gas-phase reaction AlMe2Ph → AlMe2 + Ph
functional: PBE0-D3(BJ)
r(Al-C), leaving ligand, reactant geometry: 1.953 angstrom
total WMBO to the leaving ligand: 0.81
relaxed force constant of the breaking bond: 239 N/m
net charge on the dissociating ligand in the undissociated reactant from Bader analysis: -0.77 e
electronic dissociation energy to unrelaxed fragments: 404 kJ mol⁻¹